The tin–tin complex (SnSi–SnSi) in quartz (silicon dioxide) in P3₂21 (charge -1, spin 1/2, about C1 symmetry, nucleus: O with 2 Sn at 1.97 to 2.03 Å, with the most spin) was studied in PBEsol on HSE06 geometries (remark: a lower, rearranged state exists), where its a_iso(¹⁷O) equals -94.9 MHz, its ¹⁷O anisotropic HFCC A_aniso (A∥ = A_iso + 2A_aniso) equals -54.7 MHz, its ¹⁷O nuclear quadrupole coupling e²Qq/h equals 5.78 MHz and its ∫(ρ↑ − ρ↓) dV over the atom's Voronoi cell equals 0.333 electrons.
Nb on Hf's site next to interstitial F in monoclinic HfO2 in P21/c (charge -2, spin 1, about C1 symmetry, nucleus: O with 2 Hf at 2.00 to 2.01 Å and 1 Nb at 2.09 Å, 2.09 Å from the atom with the most spin) was studied in PBEsol on HSE06 geometries, where its a_iso(¹⁷O) equals 3.65 MHz, its ¹⁷O anisotropic HFCC A_aniso (A∥ = A_iso + 2A_aniso) equals 1.34 MHz and its ∫(ρ↑ − ρ↓) dV over the atom's Voronoi cell equals 0.068 electrons.
Within DD-PBE0 on HSE06 geometries, F on O's site next to Hf on Ge's site in α-quartz GeO2 in P3121 (charge 0, spin 1/2, about C1 symmetry, nucleus: O with 2 Ge at 1.74 to 1.77 Å, 1.77 Å from the atom with the most spin, the lower in isotropic coupling's size of 2 such) (remark: this charge is never the stable one) is found to have an a_iso(¹⁷O) of -62.1 MHz, a ¹⁷O anisotropic HFCC A_aniso (A∥ = A_iso + 2A_aniso) of -10.6 MHz, a ¹⁷O nuclear quadrupole coupling e²Qq/h of -7.81 MHz and a ∫(ρ↑ − ρ↓) dV over the atom's Voronoi cell of 0.063 electrons.
Within r2SCAN on HSE06 geometries, the hafnium–yttrium complex (HfZr–YZr) in monoclinic zirconium dioxide in P2₁/c (charge +1, spin 1, about C1 symmetry, nucleus: O with 2 Zr at 2.18 to 2.20 Å and 1 Y at 2.37 Å, with the most spin) (remark: in a test radical the isotropic part was over 25% off the all-electron value) is found to have an a_iso(¹⁷O) of -41.3 MHz and a ¹⁷O anisotropic HFCC A_aniso (A∥ = A_iso + 2A_aniso) of -53.5 MHz.
C on O's site next to Ge on Al's site in alpha-Al2O3 in R-3c (charge +1, spin 1, about C1 symmetry, nucleus: O with 4 Al at 1.86 to 2.00 Å, 2.65 Å from the atom with the most spin) was studied in DFT-HSE06, where its a_iso(¹⁷O) equals -9.44 MHz, its ¹⁷O anisotropic HFCC A_aniso (A∥ = A_iso + 2A_aniso) equals -4.69 MHz, its ¹⁷O nuclear quadrupole coupling e²Qq/h equals 2.13 MHz, its quadrupolar asymmetry parameter η_Q equals 0.39, its ∫(ρ↑ − ρ↓) dV over the atom's Voronoi cell equals 0.053 electrons and its N_s↑ − N_s↓ in the atom's PAW sphere equals 0.003 electrons.
The tin–zinc complex (SnIn–ZnIn) in bixbyite indium(III) oxide (charge +1, spin 1/2, on the In site with 6 O at a mean 2.19 Å and the In site with 6 O at a mean 2.19 Å, about C1 symmetry, nucleus: O with 3 In at 2.17 to 2.27 Å, with the most spin) was studied in PBEsol on HSE06 geometries (remark: a lower, rearranged state exists), where its a_iso(¹⁷O) equals -24.9 MHz, its ¹⁷O anisotropic HFCC A_aniso (A∥ = A_iso + 2A_aniso) equals -81.2 MHz, its ¹⁷O nuclear quadrupole coupling e²Qq/h equals -7.03 MHz and its ∫(ρ↑ − ρ↓) dV over the atom's Voronoi cell equals 0.551 electrons.
Cobalt at the tin position (CoSn) in rutile stannic oxide (charge 0, spin 1/2, about D2h symmetry, nucleus: O with 1 Co at 1.93 Å and 2 Sn at 2.08 to 2.09 Å, 1.93 Å from the atom with the most spin, mean of 4 alike) was studied in DFT-HSE06, where its a_iso(¹⁷O) equals 0.25 MHz, its ¹⁷O anisotropic HFCC A_aniso (A∥ = A_iso + 2A_aniso) equals 8.74 MHz, its ¹⁷O nuclear quadrupole coupling e²Qq/h equals 8.20 MHz, its quadrupolar asymmetry parameter η_Q equals 0.59, its ∫(ρ↑ − ρ↓) dV over the atom's Voronoi cell equals -0.036 electrons and its atomic p spin population ρ_p (PAW sphere) equals -0.032 electrons.
Within DD-PBE0 on HSE06 geometries, molybdenum at the zinc position (MoZn) in wurtzite zinc(II) oxide (charge +3, spin 1/2, about Cs symmetry, nucleus: O with 4 Zn at 1.94 to 1.98 Å, 4.02 Å from the atom with the most spin, mean of 2 alike) is found to have an a_iso(¹⁷O) of -2.35 MHz, a ¹⁷O anisotropic HFCC A_aniso (A∥ = A_iso + 2A_aniso) of -0.53 MHz and a ∫(ρ↑ − ρ↓) dV over the atom's Voronoi cell of 0.002 electrons.
The gallium–hydrogen complex (Ga_Mg–Hᵢ) in periclase (magnesia) (charge +1, spin 1/2, about C4v symmetry, nucleus: O with 1 Ga at 1.85 Å and 5 Mg at 2.11 to 2.17 Å, 3.55 Å from the atom with the most spin) was studied in DD-PBE0 on HSE06 geometries (remark: this charge is never the stable one), where its a_iso(¹⁷O) equals -4.67 MHz, its ¹⁷O anisotropic HFCC A_aniso (A∥ = A_iso + 2A_aniso) equals -1.28 MHz, its ¹⁷O nuclear quadrupole coupling e²Qq/h equals -2.91 MHz and its ∫(ρ↑ − ρ↓) dV over the atom's Voronoi cell equals 0.004 electrons.
Ti on Ga's site next to Zn on Ga's site in beta-Ga2O3 in C2/m (charge +1, spin 1/2, on the Ga site with 4 O at a mean 1.84 Å and the Ga site with 6 O at a mean 2.00 Å, about C1 symmetry, nucleus: O with 3 Ga at 1.87 to 2.01 Å, 2.43 Å from the atom with the most spin) was studied in DFT-HSE06, where its a_iso(¹⁷O) equals -47.6 MHz, its ¹⁷O anisotropic HFCC A_aniso (A∥ = A_iso + 2A_aniso) equals -36.9 MHz, its ¹⁷O nuclear quadrupole coupling e²Qq/h equals 1.49 MHz, its quadrupolar asymmetry parameter η_Q equals 0.05, its ∫(ρ↑ − ρ↓) dV over the atom's Voronoi cell equals 0.217 electrons and its N_s↑ − N_s↓ in the atom's PAW sphere equals 0.007 electrons.
Within PBEsol on HSE06 geometries, Bi on Y's site in cubic Y2O3 in Ia-3 (charge -1, spin 1/2, on the Y site with 6 O at a mean 2.28 Å, about C3 symmetry, nucleus: O with 4 Y at 2.25 to 2.32 Å, 5.69 Å from the atom with the most spin, mean of 3 alike) (remark: this charge is never the stable one) is found to have an a_iso(¹⁷O) of -1.72 MHz, a ¹⁷O anisotropic HFCC A_aniso (A∥ = A_iso + 2A_aniso) of -0.34 MHz, a ¹⁷O nuclear quadrupole coupling e²Qq/h of -0.83 MHz and a ∫(ρ↑ − ρ↓) dV over the atom's Voronoi cell of 0.002 electrons.
Within DD-PBE0 on HSE06 geometries, Y on Hf's site next to a vacancy of O in HfZrO4 in Pc (polar orthorhombic phase, Hf and Zr in alternate (001) planes, charge 0, spin 1/2, on the O site with 2 Hf and 1 Zr at a mean 2.11 Å, about C1 symmetry, nucleus: O with 2 Hf at 2.02 to 2.21 Å and 1 Zr at 2.15 Å, 4.05 Å from the atom with the most spin) is found to have an a_iso(¹⁷O) of -8.21 MHz, a ¹⁷O anisotropic HFCC A_aniso (A∥ = A_iso + 2A_aniso) of -2.21 MHz, a ¹⁷O nuclear quadrupole coupling e²Qq/h of 1.64 MHz and a ∫(ρ↑ − ρ↓) dV over the atom's Voronoi cell of 0.039 electrons.